In in place of Si at the interface of TiSi(101) on Si(001), 1.69×10¹⁴ per cm² by r2SCAN (remark: an idealized interface; this method failed its lab check) => substitutional impurity energy on the silicon site in the bulk region of TiSi, referenced to the principal interface site 1.69 eV
AlInN2(010) [wurtzite (10-10)]/Ta3N5(110) interface by r²SCAN+rVV10 with HSE06 band edges => barrier height for holes going from AlInN2 to Ta3N5 -0.79 eV, barrier height for electrons going from Ta3N5 to AlInN2 -0.51 eV